We ran r2SCAN on BSn3Th5 [P63/mcm, hexagonal] and found that its magnetization M is 0.00 μ_B/atom. We ran r2SCAN on CuIrS4 [P21/c, monoclinic] and found that its magnetization M is 0.00 μ_B/atom. We ran PBE on BaCl6Cs2Eu [R3, rhombohedral] and found that its magnetization M is 0.70 μ_B/atom. When ordered Hf0.5Zr0.5S3 [Pm, monoclinic] is calculated with r2SCAN+D3, the magnetization M is 0.00 μ_B/atom. When MgAlSe2Br [P3m1] is calculated with r2SCAN+rVV10, the magnetization M is 0.00 μ_B/atom. When CdCrF5Na [Pmmm, orthorhombic] is calculated with r2SCAN+U, the magnetization M is 0.00 μ_B/atom. When SrAgP [P63/mmc] is calculated with PBEsol, the magnetization M is 0.00 μ_B/atom. When CaPbF6 [Fm-3m] is calculated with r2SCAN, the magnetization M is 0.00 μ_B/atom. We ran r2SCAN+U on BaF6V2 [P63/mmc, hexagonal] and found that its magnetization M is 0.00 μ_B/atom. We ran optB86b-vdW on SnP [P63/mmc] and found that its magnetization M is 0.00 μ_B/atom. We ran r2SCAN on C3Mo2Ti [P63/mmc, hexagonal] and found that its magnetization M is 0.00 μ_B/atom. When CoO6Pt3 [Cmmm, orthorhombic] is calculated with r2SCAN, the magnetization M is 0.00 μ_B/atom. We ran r2SCAN+D4 on Sb2Te2Se [R3m] and found that its magnetization M is 0.00 μ_B/atom. When Ca2F4MnS [P63/mmc, hexagonal] is calculated with r2SCAN+U, the magnetization M is 0.00 μ_B/atom. When CaCu3O4 [Pm-3n, cubic] is calculated with PBE, the magnetization M is 0.00 μ_B/atom. We ran r2SCAN on B2Rh2Th [Fddd, orthorhombic] and found that its magnetization M is 0.00 μ_B/atom. When CoGeTi [P-62m, hexagonal] is calculated with r2SCAN, the magnetization M is 0.00 μ_B/atom. We ran r2SCAN+rVV10 on ordered W0.5Mo0.5Cl3 [P1, triclinic] and found that its magnetization M is 0.00 μ_B/atom. When CsMoNaO4 [Pc, monoclinic] is calculated with r2SCANh, the magnetization M is 0.00 μ_B/atom. When Lu2Ni3 [Cmce, orthorhombic] is calculated with r2SCAN, the magnetization M is 0.00 μ_B/atom. We ran r2SCAN+U on CsNiFeF6 [P-4m2] and found that its magnetization M is 0.00 μ_B/atom. We ran r2SCAN on O6OsScSr2 [Cmc21, orthorhombic] and found that its magnetization M is 0.00 μ_B/atom. We ran r2SCAN on CoMn3Sc2 [C2/m, monoclinic] and found that its magnetization M is 0.39 μ_B/atom. When Cu2Sb-type diiron arsenide is calculated with r2SCAN, the magnetization M is 1.13 μ_B/atom.